DFT results

compound, space group, system, theory, result
Zr4AlN2, Cmcm, "P replacing N (P_N), 12.5% P substitution", r²SCAN, average DOS within approximately ±0.4 eV of the Fermi level 0.403 states/eV per atom
Hf5RhSb2, I4/mcm, -, r2SCAN+D3(BJ), average DOS within approximately ±0.4 eV of the Fermi level 0.892 states/eV per atom
PdPS, P213, "neutral S vacancy, 24-atom cell", PBEsol+DMFT, largest local d moment surviving at long times in the paramagnet 0.068 Bohr magnetons; largest equal-time local magnetic moment of any d shell 0.904 Bohr magnetons
Ti5In3, Cmmm, -, r²SCAN, lattice parameter along the a axis 8.422 Å; b 8.510 Å; lattice parameter c 4.147 Å